Computed values

- Ac₂O₂Se (#164), at 300 kelvin: r²SCAN lattice thermal conductivity within one 100 nm grain (a) 6.7 W/(m K), lattice thermal conductivity within one 100 nm grain (b) 6.7 W/(m K), lattice thermal conductivity within one 100 nm grain (c) 4.0 W/(m K)
- In2Te (P-3m1): r²SCAN superconducting temperature at other mu star (0.10) 1.4 K, superconducting temperature at other mu star (0.16) 0.52 K
- Ag3CuI4 (I-42m): r2SCAN+rVV10 vibrational free energy (50 K) 12 meV/atom, vibrational free energy (100 K) 1 meV/atom, vibrational free energy (200 K) -37 meV/atom, vibrational free energy (298 K) -87 meV/atom, vibrational free energy (600 K) -284 meV/atom, vibrational free energy (1000 K) -605 meV/atom
- AgMgGaTe3 (Cm): r2SCAN+rVV10 nearest neighbours (Ga–Te) 2.57 Å, nearest neighbours (Ag–Te) 2.76 Å, nearest neighbours (Mg–Te) 2.76 Å
- CsI (cesium iodide) (#225): r2SCAN+rVV10 mean on site force constant (Cs) 24 N/m, mean on site force constant (I) 22 N/m
- Rb₂Ni₃S₄ (rubidium nickel sulfide) (#69), at 300 kelvin: r²SCAN lattice thermal conductivity (a) 4.5 W/(m K), lattice thermal conductivity (b) 4.1 W/(m K), lattice thermal conductivity (c) 0.60 W/(m K)
- Sc5Sn3 (P63/mcm): r²SCAN rms displacement along one axis at 0 K (Sc) 0.048 Å, rms displacement along one axis at 0 K (Sn) 0.037 Å
- RbAg₃Cd(CN)₆ (#149): r²SCAN highest polar longitudinal frequency 2218 cm-1
- MgSc₂F₈ (magnesium scandium fluoride) (#12): r²SCAN strongest infrared line 393 cm-1, strongest infrared line's intensity 822 km/mol, total infrared intensity 4204 km/mol, highest polar longitudinal frequency 736 cm-1
- SrMg2Ti2O7 (Imm2): r²SCAN (remark: has imaginary modes; without LO-TO splitting) highest zone-center phonon 781 cm⁻¹
- Al₂SiO (#122), p-type transport: HSE06 with spin–orbit coupling highest power factor over relaxation time (300 K) 7.5 ×10¹⁰ W/(m K² s), highest power factor over relaxation time (600 K) 24 ×10¹⁰ W/(m K² s), highest power factor over relaxation time (900 K) 43 ×10¹⁰ W/(m K² s)
- Tl₂HgSnSe₄ (thallium mercury tin selenide) (#121), p-type transport: r2SCAN with spin–orbit coupling (remark: The undoped crystal's own electrons and holes change the coefficient by 10 μV/K or more up to 10¹⁹ per cm³ at 900 K, and the second set's often at heavier doping and lower temperature too. Those values hang on the gap, and on giving electrons and holes the same relaxation time. r2SCAN usually makes a gap too narrow. HSE06 gives these bands a gap of 0.91 eV) Seebeck coefficient at 300 K (doping 1e+18 per cm³) 422 μV/K, Seebeck coefficient at 300 K (doping 1e+19 per cm³) 230 μV/K, Seebeck coefficient at 300 K (doping 1e+20 per cm³) 76 μV/K, Seebeck coefficient at 300 K (doping 1e+21 per cm³) 17 μV/K